First-principles data

HSE06 run on NaSm3SiS7 (P63) (remark: 4f levels left out) finished: calculated least direct gap = 3.09 eV
r2SCAN run on K2MgNp3O12 (No. 12) finished: distance to the next valence band of its spin = 0.56 eV, distance to the valence top of the other spin = 0.45 eV
r2SCAN run on Rb3LiTl2F9 (No. 164) finished: interband ε2 (3 eV) = 0.00, interband ε2 (5 eV) = 2.2
HSE06 run on half-Heusler LiCdAs finished: calculated band gap = 0.69 eV